Q: What does r2SCAN on r2SCAN+rVV10 geometries give for an unsupported 6-cation-layer (100) slab cleaved from ferroelectric o-Hf0.5Zr0.5O2 (Pca21) (polar axis c, Hf and Zr in alternate planes, 1×2 cell, bare, doped with 1 Y for Hf and 1 interstitial H per 51 Å² cell, dopants in the second cation layer at the face with the lower vacuum level before doping) (remark: the same calculation in r2SCAN+rVV10 missed its lab check; includes a move of the H to the surface; the doped film is only metastable with the dopants in the middle)?
A: The segregation energy of Y dopants from mid-film sites (negative if energetically favourable) is -1.093 eV per Y.

Task: estimate the LDA on r2SCAN+rVV10 geometries result for a free-standing (101)-oriented anatase TiO2 film (I41/amd, 6 cation layers thick) (unpassivated slab, 2×1 in-plane supercell, 1 Y in place of Ti and 1 H interstitial per 39 Å², dopants in the second cation plane) (remark: the same calculation in r2SCAN+rVV10 missed its lab check).
Answer: segregation energy of Y dopants from mid-film sites (negative if energetically favourable) -0.082 eV per Y

Q: What does LDA on r2SCAN+rVV10 geometries give for an M-phase (P21/c) HfO2 (001) film with 6 layers of metal ions and vacuum on both sides (unpassivated slab, 2×1 in-plane supercell, 1 Y in place of Hf and 1 H interstitial per 53 Å², dopants in the second cation plane) (remark: the same calculation in r2SCAN+rVV10 missed its lab check; includes a move of the H to the surface)?
A: The segregation energy of Y dopants from mid-film sites (negative if energetically favourable) is -0.958 eV per Y.

Task: estimate the LDA on r2SCAN+rVV10 geometries result for a free-standing (10-10) film of 6 cation layers cut from wurtzite (P63mc) GaN (2×1 cell, bare, doped with 1 Y for Ga per 33 Å² cell, dopants in the outermost cation layer) (remark: the same calculation in r2SCAN+rVV10 missed its lab check).
Answer: segregation energy of Y dopants from mid-film sites (negative if energetically favourable) -1.036 eV per Y

Task: estimate the LDA on r2SCAN+rVV10 geometries result for an M-phase (P21/c) ZrO2 (001) film with 6 layers of metal ions and vacuum on both sides (2×1 cell, bare faces, 2 yttrium in place of zirconium and 1 oxygen vacancy per 54 Å² cell, dopants in the first cation layer from the surface) (remark: the same calculation in r2SCAN+rVV10 missed its lab check; the doped film is only metastable with the dopants in the middle).
Answer: segregation energy of Y dopants from mid-film sites (negative if energetically favourable) -0.589 eV per Y